At the rev-vdW-DF2 level, substitutional Pd at the Al site 4.3 Å below the Al/Rh-terminated RhAl(110) surface (remark: this method missed its lab check on pure metals) shows a Pd-for-Al substitution energy vs. solid palladium and aluminum of 2.50 eV.

According to r2SCAN+rVV10//rev-vdW-DF2, SiH2I on the Si-terminated RhSi(011) surface (MnP type, axes b < a < c) with a precoverage of 8.2 I per nm² (1.58 nm² cell) (remark: the same calculation in rev-vdW-DF2 missed its lab check on clean surfaces; the layer rearranges into a higher form than its reference, and a lower one may exist; an adsorbed state may be short-lived) has a formation energy relative to SiH4(g), HI(g) and H2(g) of -0.02 eV and an adsorption energy difference from the bare surface (positive if weaker) of 2.47 eV.

According to HSE06, the Ge_Al–Y_Al center in wurtzite AlN (charge 0, spin 1/2, about C1 symmetry, nucleus: N with 2 Al at 1.83 to 1.84 Å, 1 Ge at 1.91 Å and 1 Y at 2.19 Å, 1.91 Å from the atom with the most spin) (remark: this charge is never the stable one) has an isotropic ¹⁴N hfcc of 44.6 MHz, a ¹⁴N anisotropic hyperfine constant b (A∥ = a + 2b) of 5.99 MHz, an atomic spin population (Voronoi partitioning) of 0.126 electrons, a l = 0 projected spin population in the atom's PAW sphere of 0.015 electrons and a l = 1 component of the spin population in the atom's PAW sphere of 0.076 electrons.

According to GGA-PBEsol, Ti substituting for Al at the coincidence interface of Al-terminated θ-CuAl2(001) with TiN(001) (one solute atom per 0.72 nm², matched at 1:4 surface cells, rotated by 0°, TiN strained by 0.3% and 0.3%) (remark: the same calculation in r2SCAN missed its lab check; an idealized interface, with no sites tried inside the TiN) has a Δ(2γ_int) per solute atom in the Rice-Wang model, solute on the CuAl2 fracture surface (negative = embrittling) of 0.31 eV.

According to G0W0@ωB97X-D3(BJ)//ωB97X-D3(BJ), gaseous Ni(EtCp)(OH) (name: (ethylcyclopentadienyl)(hydroxo)nickel) (remark: not checked against measurements) has a vertical ionization energy from occupied level 19 (counted from the HOMO, degenerate levels as one) of 13.5 eV, a vertical ionization energy from occupied level 20 (counted from the HOMO, degenerate levels as one) of 13.6 eV, a vertical ionization energy from occupied level 21 (counted from the HOMO, degenerate levels as one) of 13.7 eV, a vertical ionization energy from occupied level 22 (counted from the HOMO, degenerate levels as one) of 13.9 eV, a vertical ionization energy from occupied level 23 (counted from the HOMO, degenerate levels as one) of 13.9 eV and a vertical ionization energy from occupied level 24 (counted from the HOMO, degenerate levels as one) of 13.9 eV.

At the rev-vdW-DF2 level, N at a subsurface interstitial site of Mo(100) (1.3 N atoms/nm², most stable site 2.15 to 4.3 Å deep) (remark: this method missed its lab check on pure metals) shows a formation energy of absorbed N from gas-phase NH3 with 3/2 H2(g) as by-product (negative means exothermic) of 0.96 eV.

According to G0W0@ωB97X-D3(BJ)//ωB97X-D3(BJ), gaseous Mo(CO)3 (name: tricarbonylmolybdenum) (remark: not checked against measurements) has a vertical ionization energy from occupied level 1 (counted from the HOMO, degenerate levels as one) of 8.0 eV, a vertical ionization energy from occupied level 2 (counted from the HOMO, degenerate levels as one) of 8.3 eV, a vertical ionization energy from occupied level 3 (counted from the HOMO, degenerate levels as one) of 14.1 eV, a vertical ionization energy from occupied level 4 (counted from the HOMO, degenerate levels as one) of 14.6 eV, a vertical ionization energy from occupied level 5 (counted from the HOMO, degenerate levels as one) of 15.1 eV and a vertical ionization energy from occupied level 6 (counted from the HOMO, degenerate levels as one) of 17.8 eV.

According to HSE06, interstitial H near the interface of Al2O3 on cation-terminated In0.5Ga0.5As(001) (7.3 Å into the In0.5Ga0.5As from interface 1, the upper cation-terminated (001) face of In0.5Ga0.5As against Al2O3, bonded to 1 As at charge +1, bonded to 1 Ga at charge -1) (remark: one site in one model; one charge is only metastable; this method missed its lab check; includes rebonding) has a vertical trap level above EV of In0.5Ga0.5As, charge state 0 → +1 of 0.69 eV, a Franck-Condon relaxation energy in charge state +1 after the vertical transition from 0 of 0.39 eV and an offset ΔQ of the potential energy minima in the configuration coordinate diagram, +1/0 of 3.3 amu^½ Å.